With HSE06 hybrid DFT, we obtain for a S_P center in SrGe2P2 [R-3m, No. 166] (substitution level 1/14) a density of states within about 0.4 eV of the Fermi level of 0.165 states/eV per atom.

Calculations on a C_i⁰ center in Zn3Mo [Pm-3m, No. 221] (32-atom supercell) with r²SCAN+SOC yield a density of states within about 0.4 eV of the Fermi level of 0.265 states/eV per atom.

With r²SCAN+rVV10, we obtain for an Y_Nb center in 1T-NbSe2 [P-3m1, No. 164] (substitution level 1/9) a density of states within about 0.4 eV of the Fermi level of 0.518 states/eV per atom.

With HSE06 hybrid DFT, we obtain for substitutional vanadium on the Zr site in AlB2-type ZrB2 (substitution level 1/8) a density of states within about 0.4 eV of the Fermi level of 0.140 states/eV per atom.